Computed values

Within r2SCAN+rVV10, ThReCl (space group P-3m1) is found to have a nearest neighbours (Re–Re) of 2.48 Å and a nearest neighbours (Th–Cl) of 3.00 Å.

Within r²SCAN, the Y-Mg compound YMg7 (space group P-6m2, hexagonal) is found to have a nearest neighbours (Mg–Mg) of 3.18 Å and a nearest neighbours (Y–Mg) of 3.23 Å.

the lithium thallium fluoride LiTlF4 (space group I4_1/a, tetragonal) was studied in r²SCAN, where its nearest neighbours (Li–F) equals 1.88 Å and its nearest neighbours (Tl–F) equals 2.24 Å.

Within r2SCAN+rVV10, the neptunium zirconium sulfide Np2ZrS6 (space group C2/m, monoclinic) is found to have a nearest neighbours (Zr–S) of 2.55 Å and a nearest neighbours (Np–S) of 2.66 Å.

Within r²SCAN, MgAgAl (space group Pnma) is found to have a nearest neighbours (Ag–Al) of 2.62 Å and a nearest neighbours (Mg–Ag) of 2.84 Å.

Within r2SCAN+rVV10, C13H14CdCl2N2 (space group P2/c, monoclinic) is found to have a nearest neighbours (N–H) of 1.02 Å, a nearest neighbours (H–C) of 1.08 Å, a nearest neighbours (C–C) of 1.39 Å, a nearest neighbours (N–Cd) of 2.32 Å and a nearest neighbours (H–Cl) of 2.51 Å.

C9H10N4O2S (space group P-1, triclinic) was studied in r2SCAN+rVV10, where its nearest neighbours (H–N) equals 1.01 Å, its nearest neighbours (C–H) equals 1.08 Å, its nearest neighbours (C–N) equals 1.15 Å, its nearest neighbours (C–O) equals 1.23 Å, its nearest neighbours (C–C) equals 1.42 Å and its nearest neighbours (C–S) equals 1.75 Å.

Rb3CaNp2O9 (space group P-3m1) was studied in r²SCAN, where its nearest neighbours (Np–O) equals 1.97 Å, its nearest neighbours (Ca–O) equals 2.36 Å and its nearest neighbours (Rb–O) equals 3.02 Å.

ReCs2O2F4 (space group C2/m, monoclinic) was studied in r²SCAN, where its nearest neighbours (Re–O) equals 1.77 Å, its nearest neighbours (Re–F) equals 1.96 Å and its nearest neighbours (Cs–F) equals 3.15 Å.

Within r²SCAN, the sodium neptunium oxide Na5Np3O12 (space group P-62m, hexagonal) is found to have a nearest neighbours (Np–O) of 1.87 Å and a nearest neighbours (Na–O) of 2.31 Å.

the lithium platinum oxide Li4Pt3O8 (space group R-3m, rhombohedral) was studied in r²SCAN, where its nearest neighbours (Li–O) equals 1.91 Å and its nearest neighbours (Pt–O) equals 2.01 Å.

the francium thallium fluoride FrTlF3 (space group Fm-3m, cubic) was studied in r²SCAN, where its nearest neighbours (Tl–F) equals 2.18 Å and its nearest neighbours (Fr–F) equals 3.41 Å.

Within r2SCAN+rVV10, the titanium tin telluride Ti4SnTe8 (space group F-43m, cubic) is found to have a nearest neighbours (Ti–Te) of 2.72 Å and a nearest neighbours (Sn–Te) of 2.79 Å.

Within r²SCAN, SrRh2Sb2 (space group C2/m) is found to have a nearest neighbours (Rh–Sb) of 2.59 Å and a nearest neighbours (Sr–Rh) of 3.35 Å.

the copper mercury aluminum sulfide CuHg2AlS4 (space group I-4, tetragonal) was studied in r²SCAN, where its nearest neighbours (Al–S) equals 2.27 Å, its nearest neighbours (Cu–S) equals 2.30 Å and its nearest neighbours (Hg–S) equals 2.57 Å.

Within r²SCAN, Ga2ZnPdIr2Zr3 (space group Amm2, orthorhombic) is found to have a nearest neighbours (Pd–Ga) of 2.57 Å, a nearest neighbours (Pd–Zn) of 2.61 Å, a nearest neighbours (Ir–Ga) of 2.67 Å and a nearest neighbours (Zr–Ir) of 2.78 Å.

the rubidium beryllium hydride Rb2BeH4 (space group Pnma, orthorhombic) was studied in r²SCAN, where its nearest neighbours (Be–H) equals 1.46 Å and its nearest neighbours (Rb–H) equals 2.86 Å.

Within r²SCAN, ordered TiMnCoGe0.5Si0.5 (space group P-4m2, tetragonal) is found to have a nearest neighbours (Co–Si) of 2.46 Å, a nearest neighbours (Ti–Co) of 2.46 Å, a nearest neighbours (Ti–Mn) of 2.46 Å and a nearest neighbours (Mn–Ge) of 2.49 Å.

Within r²SCAN, the Ca-Sc-Ni compound CaSc2Ni3 (space group P4/mmm, tetragonal) is found to have a nearest neighbours (Sc–Ni) of 2.63 Å and a nearest neighbours (Ca–Ni) of 3.05 Å.

the Zn-In compound Zn5In (space group Cmmm, orthorhombic) was studied in r²SCAN, where its nearest neighbours (Zn–Zn) equals 2.68 Å and its nearest neighbours (Zn–In) equals 2.85 Å.

K2Mo2O11Se2 (space group Pnma, orthorhombic) was studied in r²SCAN, where its nearest neighbours (Se–O) equals 1.69 Å, its nearest neighbours (Mo–O) equals 1.71 Å and its nearest neighbours (K–O) equals 2.67 Å.

Within r²SCAN, ordered Hf0.25Ti0.75Ga (space group Pmma, orthorhombic) is found to have a nearest neighbours (Ga–Ga) of 2.76 Å, a nearest neighbours (Ti–Ga) of 2.76 Å and a nearest neighbours (Hf–Ti) of 2.86 Å.

Within r²SCAN, Sc11Cu4Zn9 (space group Cmmm) is found to have a nearest neighbours (Sc–Cu) of 2.65 Å, a nearest neighbours (Cu–Zn) of 2.71 Å, a nearest neighbours (Zn–Zn) of 2.77 Å and a nearest neighbours (Sc–Zn) of 2.86 Å.

Within r²SCAN, La8Co2S (space group C2/m) is found to have a nearest neighbours (La–Co) of 2.75 Å and a nearest neighbours (La–S) of 2.87 Å.